| crystal | symmetry | case | method | remark | energy relative to the P312 order [meV/atom] |
|---|---|---|---|---|---|
| trigonal RbCaSbBr₆ | P-31c, #163 | - | r²SCAN+rVV10 | doubtful: it includes the strain energy of another functional's geometry | -0.249 |
| SrRuTeO6 | P-31c | - | SCAN0 | doubtful: it includes the strain energy of another functional's geometry | -0.043 |
| trigonal HfNbSnS₆ | P-31m, #162 | - | LDA | doubtful: it includes the strain energy of another functional's geometry | 9.563 |
| KNiRhCl6 | P-31c | - | LDA | doubtful: it includes the strain energy of another functional's geometry | -0.055 |
| trigonal SrCuO₆I | P-31m, #162 | - | r2SCAN | doubtful | 419.8 |
| trigonal LaPtSbO₆ | P-31c, #163 | - | r²SCAN+rVV10 | doubtful: it includes the strain energy of another functional's geometry | -0.123 |
| trigonal IrCoPbO₆ | P-31c, #163 | - | mBEEF | doubtful: it includes the strain energy of another functional's geometry | 1.488 |
| trigonal BaOsGeO₆ | P-31m, #162 | - | TM | doubtful: it includes the strain energy of another functional's geometry | 133.5 |
| trigonal Na₂TeF₆ | P-31m, #162 | P-31m order with 33% unlike pairs | MS2 | - | 382.1 |
| CsSnBiBr6 | P-31c | - | r²SCANh | doubtful: it includes the strain energy of another functional's geometry | -0.124 |